In3CuP2Te2 [P-4m2] | r2SCAN + spin-orbit coupling (remark: The undoped crystal's own electrons and holes change the coefficient by 10 μV/K or more up to 10¹⁹ per cm³ at 600 K and up to 10¹⁹ at 900 K, and the second set's often at heavier doping and lower temperature too. Those values, of which some even have their sign reversed, hang on the gap, and on giving electrons and holes the same relaxation time. r2SCAN usually makes a gap too narrow. HSE06 gives these bands a gap of 0.66 eV) | σ/τ (undoped, 300 K): 0.011 ×10¹⁸ per Ω m s | σ/τ (undoped, 600 K): 0.27 ×10¹⁸ per Ω m s | σ/τ (undoped, 900 K): 0.96 ×10¹⁸ per Ω m s
In4IrBa [Pmma] | HSE06 + spin-orbit coupling | σ/τ (undoped, 300 K): 220 ×10¹⁸ per Ω m s | σ/τ (undoped, 600 K): 220 ×10¹⁸ per Ω m s | σ/τ (undoped, 900 K): 220 ×10¹⁸ per Ω m s
BiTeSe [C2/m] | HSE06 + spin-orbit coupling | relaxation-time-normalized conductivity at 300 K (undoped, third-highest principal value): 0.16 ×10¹⁸ per Ω m s | relaxation-time-normalized conductivity at 600 K (undoped, third-highest principal value): 0.82 ×10¹⁸ per Ω m s | relaxation-time-normalized conductivity at 900 K (undoped, third-highest principal value): 2.3 ×10¹⁸ per Ω m s
ZrS2 [P63mc] | HSE06 + spin-orbit coupling | σ/τ (undoped, 900 K): 0.00042 ×10¹⁸ per Ω m s
CsSnSe3 [P-1] | r2SCAN + spin-orbit coupling (remark: The undoped crystal's own electrons and holes change the coefficient by 10 μV/K or more up to 10¹⁸ per cm³ at 900 K, and the second set's often at heavier doping and lower temperature too. Those values hang on the gap, and on giving electrons and holes the same relaxation time. r2SCAN usually makes a gap too narrow. HSE06 gives these bands a gap of 1.89 eV) | σ/τ (undoped, best-conducting axis, 900 K): 0.0043 ×10¹⁸ per Ω m s | intrinsic conductivity per relaxation time σ/τ at 900 K along the second most conductive axis: 0.0014 ×10¹⁸ per Ω m s | relaxation-time-normalized conductivity at 900 K (undoped, third-highest principal value): 0.00085 ×10¹⁸ per Ω m s
SrYAgS3 [C2/m] | HSE06 + spin-orbit coupling | σ/τ (undoped, best-conducting axis, 900 K): 0.00014 ×10¹⁸ per Ω m s | intrinsic conductivity per relaxation time σ/τ at 900 K along the second most conductive axis: 9.8e-05 ×10¹⁸ per Ω m s | relaxation-time-normalized conductivity at 900 K (undoped, third-highest principal value): 2.1e-05 ×10¹⁸ per Ω m s
Ca2MgAs2 [Cmc21] | HSE06 + spin-orbit coupling | intrinsic σ/τ along the a axis at 900 K: 0.00013 ×10¹⁸ per Ω m s | intrinsic b-axis conductivity per unit relaxation time (σb/τ) at T = 900 K: 4.1e-05 ×10¹⁸ per Ω m s | σcc/τ at zero doping and T = 900 K: 4.2e-05 ×10¹⁸ per Ω m s
PdCaTe [P63/mmc] | r2SCAN + spin-orbit coupling (remark: The undoped crystal's own electrons and holes change the coefficient by 10 μV/K or more up to 10¹⁸ per cm³ at 300 K, up to 10¹⁹ at 600 K and up to 10²⁰ at 900 K, and the second set's often at heavier doping and lower temperature too. Those values hang on the gap, and on giving electrons and holes the same relaxation time. r2SCAN usually makes a gap too narrow. HSE06 gives these bands a gap of 0.14 eV) | σ/τ (undoped, 300 K): 0.44 ×10¹⁸ per Ω m s | σ/τ (undoped, 600 K): 1.7 ×10¹⁸ per Ω m s | σ/τ (undoped, 900 K): 4.6 ×10¹⁸ per Ω m s
GaCuSe2 [P3m1] | r2SCAN + spin-orbit coupling (remark: The undoped crystal's own electrons and holes change the coefficient by 10 μV/K or more up to 10²⁰ per cm³ at 300 K, up to 10²¹ at 600 K and up to 10²¹ at 900 K, and the second set's often at heavier doping and lower temperature too. Those values, of which some even have their sign reversed, hang on the overlap, and on giving electrons and holes the same relaxation time. r2SCAN can close a real gap. HSE06 gives these bands no gap) | intrinsic σ/τ along the a axis at 300 K: 24 ×10¹⁸ per Ω m s | intrinsic σ/τ along the a axis at 600 K: 30 ×10¹⁸ per Ω m s | intrinsic σ/τ along the a axis at 900 K: 37 ×10¹⁸ per Ω m s | σcc/τ at zero doping and T = 300 K: 12 ×10¹⁸ per Ω m s | σcc/τ at zero doping and T = 600 K: 16 ×10¹⁸ per Ω m s | σcc/τ at zero doping and T = 900 K: 20 ×10¹⁸ per Ω m s
Cu4BaS3 [Cmcm] | HSE06 + spin-orbit coupling | intrinsic σ/τ along the a axis at 600 K: 0.0010 ×10¹⁸ per Ω m s | intrinsic σ/τ along the a axis at 900 K: 0.031 ×10¹⁸ per Ω m s | intrinsic b-axis conductivity per unit relaxation time (σb/τ) at T = 600 K: 0.00035 ×10¹⁸ per Ω m s | intrinsic b-axis conductivity per unit relaxation time (σb/τ) at T = 900 K: 0.011 ×10¹⁸ per Ω m s | σcc/τ at zero doping and T = 600 K: 0.00073 ×10¹⁸ per Ω m s | σcc/τ at zero doping and T = 900 K: 0.023 ×10¹⁸ per Ω m s
Ba3As2P [P-62m] | HSE06 + spin-orbit coupling | σ/τ (undoped, 600 K): 0.00082 ×10¹⁸ per Ω m s | σ/τ (undoped, 900 K): 0.035 ×10¹⁸ per Ω m s
SnMgTe2 [R-3m] | r2SCAN + spin-orbit coupling (remark: The undoped crystal's own electrons and holes change the coefficient by 10 μV/K or more up to 10¹⁹ per cm³ at 300 K, up to 10²⁰ at 600 K and up to 10²⁰ at 900 K, and the second set's often at heavier doping and lower temperature too. Those values, of which some even have their sign reversed, hang on the overlap, and on giving electrons and holes the same relaxation time. r2SCAN can close a real gap. HSE06 gives these bands no gap) | intrinsic σ/τ along the a axis at 300 K: 5.1 ×10¹⁸ per Ω m s | intrinsic σ/τ along the a axis at 600 K: 7.8 ×10¹⁸ per Ω m s | intrinsic σ/τ along the a axis at 900 K: 12 ×10¹⁸ per Ω m s | σcc/τ at zero doping and T = 300 K: 6.1 ×10¹⁸ per Ω m s | σcc/τ at zero doping and T = 600 K: 9.3 ×10¹⁸ per Ω m s | σcc/τ at zero doping and T = 900 K: 14 ×10¹⁸ per Ω m s
RuTiSi [Pnma] | r2SCAN + spin-orbit coupling (remark: The undoped crystal's own electrons and holes change the coefficient by 10 μV/K or more up to 10²¹ per cm³ at 300 K, up to 10²¹ at 600 K and up to 10²¹ at 900 K, and the second set's often at heavier doping and lower temperature too. Those values, of which some even have their sign reversed, hang on the overlap, and on giving electrons and holes the same relaxation time. HSE06 gives these bands no gap) | σcc/τ at zero doping and T = 300 K: 45 ×10¹⁸ per Ω m s | σcc/τ at zero doping and T = 600 K: 49 ×10¹⁸ per Ω m s | σcc/τ at zero doping and T = 900 K: 58 ×10¹⁸ per Ω m s
chalcopyrite InCuS2 | r2SCAN + spin-orbit coupling (remark: The undoped crystal's own electrons and holes change the coefficient by 10 μV/K or more up to 10¹⁹ per cm³ at 600 K and up to 10²⁰ at 900 K, and the second set's often at heavier doping and lower temperature too. Those values, of which some even have their sign reversed, hang on the gap, and on giving electrons and holes the same relaxation time. r2SCAN usually makes a gap too narrow. HSE06 gives these bands a gap of 1.19 eV) | intrinsic σ/τ along the a axis at 300 K: 0.0025 ×10¹⁸ per Ω m s | intrinsic σ/τ along the a axis at 600 K: 0.19 ×10¹⁸ per Ω m s | intrinsic σ/τ along the a axis at 900 K: 0.97 ×10¹⁸ per Ω m s | σcc/τ at zero doping and T = 300 K: 0.0024 ×10¹⁸ per Ω m s | σcc/τ at zero doping and T = 600 K: 0.18 ×10¹⁸ per Ω m s | σcc/τ at zero doping and T = 900 K: 0.90 ×10¹⁸ per Ω m s
CaNb2O4 [Pbcm] | r2SCAN + spin-orbit coupling | intrinsic σ/τ along the a axis at 900 K: 0.00068 ×10¹⁸ per Ω m s | intrinsic b-axis conductivity per unit relaxation time (σb/τ) at T = 900 K: 0.00060 ×10¹⁸ per Ω m s | σcc/τ at zero doping and T = 900 K: 0.00069 ×10¹⁸ per Ω m s
Sn2Pt2NbY [Pmn21] | r2SCAN + spin-orbit coupling (remark: The undoped crystal's own electrons and holes change the coefficient by 10 μV/K or more up to 10¹⁸ per cm³ at 600 K and up to 10¹⁹ at 900 K, and the second set's often at heavier doping and lower temperature too. Those values, of which some even have their sign reversed, hang on the gap, and on giving electrons and holes the same relaxation time. HSE06 gives these bands a gap of 0.93 eV) | σ/τ (undoped, 300 K): 1.2e-05 ×10¹⁸ per Ω m s | σ/τ (undoped, 600 K): 0.015 ×10¹⁸ per Ω m s | σ/τ (undoped, 900 K): 0.20 ×10¹⁸ per Ω m s